- ZrGaAl2 (P4/mmm): LAK electronic density of states near the Fermi level (within about 0.4 eV) 0.416 states/eV per atom
- Rb2MoBr5I (I4mm), neutral I-on-Br antisite (5-fold site), 36-atom cell: vdW-DF2 electronic density of states near the Fermi level (within about 0.4 eV) 0.415 states/eV per atom, spin polarization near E$_{F}$ 98.02 %, cell spin magnetic moment 8 μ_B, max. atomic spin moment m$_{s}$ 1.706 μ_B
- TaNb5Te8 (Pm): OFR2 electronic density of states near the Fermi level (within about 0.4 eV) 0.451 states/eV per atom
- WTi$_{2}$VC$_{4}$ (P$\bar{1}$, no. 2): HSE06 electronic density of states near the Fermi level (within about 0.4 eV) 0.299 states/eV per atom
- PtNi6AgAl8 (Cmmm): r²SCAN electronic density of states near the Fermi level (within about 0.4 eV) 0.379 states/eV per atom
- plutonium trihydride (P6$_{3}$/mmc, no. 194): LDA electronic density of states near the Fermi level (within about 0.4 eV) 1.392 states/eV per atom, spin polarization near E$_{F}$ 95.60 %, max. atomic spin moment m$_{s}$ 3.881 μ_B
- SrCa$_{2}$YPt (P4/mmm, no. 123), V$_\text{Sr}^{×}$, simulation box of 30 atoms: PBEsol electronic density of states near the Fermi level (within about 0.4 eV) 0.780 states/eV per atom
- TaSiTe (P4/nmm, no. 129), Br$_\text{Te}$, substitution level 1/8: N12 electronic density of states near the Fermi level (within about 0.4 eV) 0.483 states/eV per atom